First-principles data

With ωB97X-D3(BJ), we obtain for gaseous CrO2Br⁺ (singlet, cation of: bromodioxochromium) (remark: a ground state's spin is unsure) a center–ligand internuclear distance R(Cr–O) of 1.515 Å, a chromium–bromine distance of 2.181 Å, a bond angle ∠(Br–Cr–O) of 111 deg and an O–Cr–O angle of 109 deg.
With ωB97X-D3(BJ), we obtain for gaseous CrOBr2⁺ (doublet, cation of: dibromooxochromium) a chromium–oxygen distance of 1.499 Å, a center–ligand internuclear distance R(Cr–Br) of 2.191 Å, a Br–Cr–Br angle of 115 deg and a bond angle ∠(Br–Cr–O) of 115 deg.